First-principles data

Calculations on a S atom occupying a F lattice site (site 2 of 3) in Pd2F5 (P-1) (1 in 20) with GGA-PBEsol yield a density of states within about 0.4 eV of the Fermi level of 0.534 states/eV per atom.
With HSE, we obtain for Cu4Au2Pt (I4/mmm) a density of states within about 0.4 eV of the Fermi level of 0.235 states/eV per atom.
With r²SCAN+rVV10, we obtain for a Co atom occupying a Ru lattice site in Ga4Ir2RuSr (R-3m) (1 in 4) a density of states within about 0.4 eV of the Fermi level of 0.353 states/eV per atom.
With HISS, we obtain for Nb4TaSi3 (C2/c) a density of states within about 0.4 eV of the Fermi level of 0.394 states/eV per atom.
Calculations on Co2Si (Pnma) with HISS yield a density of states within about 0.4 eV of the Fermi level of 0.161 states/eV per atom, a spin polarisation near the Fermi level of 30.58 % and a largest spin moment on one atom of 1.564 μB.
Calculations on a neutral La vacancy defect (next to 2 Po and 4 Te) in La4PoTe3 (Pm-3m) (32-atom cell) with r²SCAN+SOC yield a density of states within about 0.4 eV of the Fermi level of 0.649 states/eV per atom.
With DFT-LDA, we obtain for a Bi atom occupying a Ta lattice site in TaS2 (R-3m) (1 in 8) a density of states within about 0.4 eV of the Fermi level of 0.442 states/eV per atom.
With r²SCAN, we obtain for a Mn atom occupying a Ni lattice site in Ga3Ni2Ru (P4/mmm) (1 in 8) a density of states within about 0.4 eV of the Fermi level of 0.390 states/eV per atom, a spin polarisation near the Fermi level of -1.67 %, a net spin moment of the cell of 3.21 μB and a largest spin moment on one atom of 3.382 μB.
Calculations on Pd4Hf3Ge2Si2 (C2/m) with GGA-PBEsol yield a density of states within about 0.4 eV of the Fermi level of 0.325 states/eV per atom.
With r²SCAN+SOC, we obtain for a Mo atom occupying a Hf lattice site in Ni9Hf2As (P4/mmm) (1 in 8) a density of states within about 0.4 eV of the Fermi level of 0.529 states/eV per atom.
With HSE, we obtain for a Ge atom occupying a Si lattice site in Rh2CaSi2 (I4/mmm) (1 in 10) a density of states within about 0.4 eV of the Fermi level of 0.249 states/eV per atom.
Calculations on a Zr atom occupying a Sn lattice site in SnTi3 (Pm-3m) (1 in 8) with r²SCAN yield a density of states within about 0.4 eV of the Fermi level of 1.278 states/eV per atom.